Computed values

When lithium aluminum selenide (LiAlSe₂) (space group I4̄2d) is calculated with DFT (r2SCAN), the crystallographic density Dx is 3.435 g/cm³, the average nearest-neighbor distance is 2.436 Å, the lattice parameter along the a axis is 5.870 Å, the lattice constant c is 10.77 Å and the Li-site bond length averaged over the 4 nearest neighbours is 2.557 Å.